With DFT (r2SCAN), we obtain for monoclinic CaCuZn [No. 12] a shortest Cu–Cu distance of 2.53 Å, a nearest-neighbour Cu–Zn distance of 2.53 Å and a nearest-neighbour Ca–Cu distance of 3.00 Å. Calculations on hexagonal NbCrB4 [No. 191] with DFT (r2SCAN) yield a shortest B–B distance of 1.76 Å, a nearest-neighbour Cr–B distance of 2.33 Å and a nearest-neighbour Nb–B distance of 2.45 Å. With r2SCAN+rVV10, we obtain for cubic Fr2NaScCl6 [No. 225] a nearest-neighbour Sc–Cl distance of 2.49 Å, a nearest-neighbour Na–Cl distance of 2.75 Å and a nearest-neighbour Fr–Cl distance of 3.71 Å. Calculations on tetragonal EuNi9In2 [No. 127] with DFT (r2SCAN) yield a shortest Ni–Ni distance of 2.36 Å, a nearest-neighbour Ni–In distance of 2.62 Å and a nearest-neighbour Eu–Ni distance of 3.03 Å. Calculations on tetragonal Mg5AuIn [No. 123] with DFT (r2SCAN) yield a nearest-neighbour Mg–Au distance of 2.75 Å, a shortest Mg–Mg distance of 2.99 Å and a nearest-neighbour Mg–In distance of 3.10 Å. Calculations on Pm2TbIn3Se6 [C2/m] with r2SCAN+rVV10 yield a nearest-neighbour Tb–Se distance of 2.88 Å, a nearest-neighbour Pm–Se distance of 2.93 Å and a nearest-neighbour In–Se distance of 3.24 Å. Calculations on SrSn(PO4)2 [C2/m] with DFT (r2SCAN) yield a nearest-neighbour P–O distance of 1.50 Å, a nearest-neighbour Sn–O distance of 2.00 Å and a nearest-neighbour Sr–O distance of 2.58 Å. Calculations on triclinic C12H8N2NaO8P [No. 2] with r2SCAN+rVV10 yield a nearest-neighbour C–H distance of 1.08 Å, a nearest-neighbour O–N distance of 1.23 Å, a nearest-neighbour C–O distance of 1.35 Å, a shortest C–C distance of 1.38 Å, a nearest-neighbour P–O distance of 1.48 Å and a nearest-neighbour Na–O distance of 2.22 Å.